Simulation summary

wurtzite aluminium nitride (P6_3mc), nitrogen self-interstitial next to yttrium substituting for aluminum, ground-state configuration in each charge state by DD-r2SCAN (remark: not checked against measurements) → trap level Et − Ev (0/1+) 2.33 eV, shift per unit pressure of the (+1/0) defect level measured from the valence band edge, ET − EV -7 meV/GPa, d(EC − ET)/dp, +1/0 level 51 meV/GPa